Calculated properties

Within optB86b-vdW on r2SCAN geometries, Co dissolved in orthorhombic zirconium disilicide (ZrSi₂) in Cmcm (element-rich limits at μi = μi(pure element) or where a vacancy formation energy reaches zero, other compounds neglected) (remark: the same calculation in r2SCAN missed its lab check) is found to have an activation energy for Zr-vacancy-mediated diffusion at equilibrium under Zr-rich conditions, referenced to the most stable site of 10.54 eV, an equilibrium activation energy for diffusion by the Si vacancy mechanism, relative to its most stable site (Zr-rich limit) of 2.19 eV, an equilibrium activation energy for diffusion by the Zr vacancy mechanism, relative to its most stable site (Si-rich limit) of 6.52 eV and an activation energy for Si-vacancy-mediated diffusion at equilibrium under Si-rich conditions, referenced to the most stable site of 4.20 eV.